Calculated properties

compound; space group; system; theory; result
rhombohedral tantalum niobium boride (Ta2NbB6); R-3m, rhombohedral; -; PBEsol+DMFT; computed band gap 0.00 eV
wurtzite indium phosphide; -; +2.25% [0001]/[1-100] shear strain; HSE06; "mean distance to the nearest neighbour 2.548 Å; shortest distance from P to its first shell of neighbours 2.547 Å; longest distance from P to its first shell of neighbours 2.560 Å"